First-principles data

compound; symmetry; case; method; result
hexagonal LiYGa4 intermetallic; P-6m2; -; DFT (PBE); net magnetic moment μ 0.00 Bohr magnetons per atom
monoclinic MgAu8 intermetallic; C2/m; (13-3) surface plane; DFT (r2SCAN); E_vac − E_F 4.83 eV